First-principles data

- monoclinic CsClF2 (space group C2/m): DFT-HSE06 calculated smallest direct gap 5.788 eV